r²SCAN gives the (010) surface of InCuSrSe3 (#11) (6.1 Å slab) a valence band maximum below the vacuum level of 4.54 eV.
SevenNet-0 (machine-learned potential) gives Zn2CaRb2Se3S (#8) a shear modulus (VRH average) of 11.33 GPa, an E_Hill of 29.22 GPa, a maximum zone-centre phonon frequency ω_max of the modelled cell of 213.6 cm-1, a ΔE_mix vs. C2/m Rb2CaZn2Se4 and C2/m Rb2CaZn2S4 of 6.847 meV atom⁻¹, a Hill-averaged Poisson ratio of 0.290 and a longitudinal sound speed in the polycrystalline material of 3.101 km s⁻¹.